First-principles data

| compound | symmetry | system | method | remark | theoretical smallest direct gap [eV] |
|---|---|---|---|---|---|
| monoclinic Bi4Sb2Te9 | No. 12 | uniaxial strain ∥ [010]: -3% | LDA | doubtful: the gap is so narrow that the bands may be crossed or inverted | 0.087 |